At the r2SCAN meta-GGA level, a neutral N vacancy in RbLaBe4N4 (P4/nbm) shows a vacancy-induced Δμ_tot of 0.00 μB. At the r2SCAN+U level, a neutral vacant oxygen site (Va_O) in cubic MnO3Sr (Pm-3m) shows a vacancy-induced Δμ_tot of 0.00 μB. According to r2SCAN meta-GGA, a neutral vacant oxygen site (Va_O) in orthorhombic AsO5Ta (Pca21) has a vacancy-induced Δμ_tot of 0.00 μB. According to GGA-PBEsol, a neutral O vacancy in BaTa2O3(AsO4)2 (R-3c) has a vacancy-induced Δμ_tot of 0.00 μB. At the r2SCAN meta-GGA level, a neutral vacant nitrogen site (Va_N) in tetragonal AlLaN2 (I-42d) shows a vacancy-induced Δμ_tot of 1 μB. According to r2SCAN+U, a neutral vacant oxygen site (Va_O) in rhombohedral La2MnNiO6 (R-3) has a vacancy-induced Δμ_tot of 2 μB. At the r2SCAN meta-GGA level, a neutral O vacancy in Ca2TiSnO6 (P21/c) shows a vacancy-induced Δμ_tot of 0.00 μB. At the r2SCAN meta-GGA level, a neutral O vacancy in CaSnSiO5 (C2/c) shows a vacancy-induced Δμ_tot of 0.00 μB. At the r2SCAN+U level, a neutral vacant oxygen site (Va_O) in rhombohedral FeMn2NbO6 (R3) shows a vacancy-induced Δμ_tot of 2 μB. According to r2SCAN meta-GGA, a neutral vacant oxygen site (Va_O) in orthorhombic AgCdO7Sb2 (Imma) has a vacancy-induced Δμ_tot of 1.99 μB. According to r2SCAN meta-GGA, a neutral vacant silver site (Va_Ag) in β-AgAlO2 has a vacancy-induced Δμ_tot of 0.00 μB. According to r2SCAN meta-GGA, a neutral O vacancy in Si5O(AsO4)6 (R-3) has a vacancy-induced Δμ_tot of 0.00 μB. At the r2SCAN+U level, a neutral vacant oxygen site (Va_O) in trigonal Ag2MnO6Te (P-31c) shows a vacancy-induced Δμ_tot of 0.00 μB. At the r2SCAN meta-GGA level, a neutral vacant silicon site (Va_Si) in orthorhombic LiN3Si2 (Cmc21) shows a vacancy-induced Δμ_tot of 0.00 μB. At the r2SCAN+U level, a neutral vacant oxygen site (Va_O) in monoclinic Ba2CrFeO8 (P21/m) shows a vacancy-induced Δμ_tot of 0.00 μB. At the r2SCAN meta-GGA level, a neutral vacant silicon site (Va_Si) in monoclinic Be2O4Si (P21/c) shows a vacancy-induced Δμ_tot of 0.00 μB. At the r2SCAN meta-GGA level, a neutral vacant oxygen site (Va_O) in orthorhombic CaGa2O5Zn (Cmcm) shows a vacancy-induced Δμ_tot of 0.00 μB. At the r2SCAN meta-GGA level, a neutral vacant calcium site (Va_Ca) in tetragonal Al6Ca2O11 (P42/mnm) shows a vacancy-induced Δμ_tot of 0.00 μB. At the r2SCAN+rVV10 level, a neutral vacant chlorine site (Va_Cl) in tetragonal Cl4InKTl2 (I4/mmm) shows a vacancy-induced Δμ_tot of 0.00 μB. At the r2SCAN+U level, a neutral O vacancy in Ba2NiMnO6 (P-3m1) shows a vacancy-induced Δμ_tot of 2 μB. At the r2SCAN meta-GGA level, a neutral vacant silicon site (Va_Si) in HP1-S2Si shows a vacancy-induced Δμ_tot of 0.00 μB. At the r2SCAN+rVV10 level, a neutral vacant selenium site (Va_Se) in 2H beta-GaSe shows a vacancy-induced Δμ_tot of 0.00 μB. At the r2SCAN meta-GGA level, a neutral vacant oxygen site (Va_O) in M'-LuO4Ta (P2/c) shows a vacancy-induced Δμ_tot of 0.00 μB. According to r2SCAN+rVV10, a neutral vacant sulfur site (Va_S) in monoclinic NbPdS6Ta (Cm) has a vacancy-induced Δμ_tot of 0.00 μB. According to r2SCAN meta-GGA, a neutral vacant cadmium site (Va_Cd) in monoclinic CdKLiO2 (C2/m) has a vacancy-induced Δμ_tot of 1.99 μB. At the r2SCAN+U level, a neutral vacant oxygen site (Va_O) in orthorhombic MgO3V (Cmcm) shows a vacancy-induced Δμ_tot of 2 μB. According to r2SCAN meta-GGA, a neutral vacant selenium site (Va_Se) in cubic Cu3NaSe4Ti (P-43m) has a vacancy-induced Δμ_tot of 0.00 μB. At the r2SCAN+rVV10 level, a neutral N vacancy in Ca2CdN2 (I4/mmm) shows a vacancy-induced Δμ_tot of 0.00 μB. According to r2SCAN+rVV10, a neutral vacant chlorine site (Va_Cl) in B2 ClTl has a vacancy-induced Δμ_tot of 0.00 μB. At the r2SCAN+U level, a neutral vacant oxygen site (Va_O) in rhombohedral BaFeO3 (R3m) shows a vacancy-induced Δμ_tot of 0.00 μB. At the r2SCAN meta-GGA level, a neutral vacant oxygen site (Va_O) in tetragonal Ba2MnNbO6 (I4/mmm) shows a vacancy-induced Δμ_tot of 0.56 μB. At the r2SCAN meta-GGA level, a neutral Si vacancy in Li2Si2O5 (Pbcn) shows a vacancy-induced Δμ_tot of 0.00 μB.